Computed values

compound; space group; system; theory; result
TiZr5HfN7; Cm; chlorine substituting for nitrogen (site 2 of 7), 1/21 substitution; r2SCAN; electronic density of states near the Fermi level (within about 0.4 eV) 0.349 states/eV per atom
(110) Ga3PtRu2 surface; P4/mmm; slab thickness = 8.6 Å; HSE06; calculated band-gap energy 0.00 eV